Formula, Symmetry, Theory, B_0 [GPa]
Cd3Zn2Se3TeS, Cm, Stillinger-Weber (force field), 62